First-principles data

* Na3Li(C2O4)2 (P1): DFT-r2SCAN formation energy per atom -1.66 eV atom⁻¹
* HfAuIn (F-43m): DFT-r2SCAN formation energy per atom -0.52 eV atom⁻¹
* Ba6SnO2 (C2/m, monoclinic): r2SCAN+rVV10 formation energy per atom -1.45 eV atom⁻¹
* Li4Sr4Sb3As (Pmc21, orthorhombic): DFT-r2SCAN formation energy per atom -1.15 eV atom⁻¹
* Ba3SnSi3Se (Cc): r2SCAN+rVV10 formation energy per atom -0.98 eV atom⁻¹
* dicobalt nitride (Pbcn, orthorhombic): DFT-r2SCAN formation energy per atom 0.20 eV atom⁻¹
* LiHoO2 (P21/c, monoclinic): DFT-r2SCAN formation energy per atom -3.21 eV atom⁻¹
* NbAlB (Cmcm): DFT-r2SCAN formation energy per atom -0.58 eV atom⁻¹
* PbHf15O32 (P1): DFT-r2SCAN formation energy per atom -3.62 eV atom⁻¹
* Mg3Zn3PdO8 (R-3m, rhombohedral): DFT-r2SCAN formation energy per atom -1.94 eV atom⁻¹
* SrCuO2 (Cmcm): DFT-r2SCAN formation energy per atom -1.94 eV atom⁻¹
* TmNb3MoS8 (P63/mmc, hexagonal): DFT-r2SCAN formation energy per atom -1.46 eV atom⁻¹
* SnSi9 (P2/c, monoclinic): DFT-r2SCAN formation energy per atom 0.06 eV atom⁻¹
* K3MoO5 (P-3m1): r2SCAN+U formation energy per atom -1.92 eV atom⁻¹
* Sc2Nb3Si4 (P21/c, monoclinic): DFT-r2SCAN formation energy per atom -0.87 eV atom⁻¹
* Na2Li2Mg2Sn6B9N9Se16 (P-6m2, hexagonal): r2SCAN+rVV10 formation energy per atom -1.02 eV atom⁻¹
* iron antimonate (I41md, tetragonal): r2SCAN+U formation energy per atom -1.69 eV atom⁻¹
* Ti6Sn3C4 (P-6m2, hexagonal): DFT-r2SCAN formation energy per atom -0.79 eV atom⁻¹
* Ni6PtSb (Fm-3m, cubic): DFT-r2SCAN formation energy per atom -0.07 eV atom⁻¹
* ScGe4 (Cmcm), no spin: DFT-r2SCAN formation energy per atom -0.19 eV atom⁻¹
* R-niobium pentoxide: rev-vdW-DF2 formation energy per atom -2.79 eV atom⁻¹; vs measured: Nb2O5 (phase not stated): formation enthalpy -463.2 kcal/mol (298 K)
* ThNH (R-3m, rhombohedral): DFT-r2SCAN formation energy per atom -1.44 eV atom⁻¹
* Cd2SiAs2Br2 (I-42d, tetragonal): r2SCAN+rVV10 formation energy per atom -0.48 eV atom⁻¹
* Ba23HgSb8(BO3)8 (P3m1, trigonal): HSEsol formation energy per atom -2.43 eV atom⁻¹
* nickel perrhenate (P213, cubic): r2SCAN+U formation energy per atom -1.76 eV atom⁻¹
* Rb9Ca5GaBr10F10 (I4, tetragonal): r2SCAN+rVV10 formation energy per atom -2.79 eV atom⁻¹
* BaThAlP3 (Pnma, orthorhombic): DFT-r2SCAN formation energy per atom -1.30 eV atom⁻¹
* Fe8TiO14 (R3, rhombohedral): r2SCAN+U formation energy per atom -1.89 eV atom⁻¹
* Mg4Co7Ge (P-3m1, trigonal): DFT-r2SCAN formation energy per atom -0.04 eV atom⁻¹
* Ti3MoAl2 (P-3m1, trigonal): DFT-r2SCAN formation energy per atom -0.42 eV atom⁻¹
* Li4P2Se6 (C2/m, monoclinic): r2SCAN+rVV10 formation energy per atom -0.83 eV atom⁻¹
* Ta2GeC (P63/mmc): DFT-r2SCAN formation energy per atom -0.54 eV atom⁻¹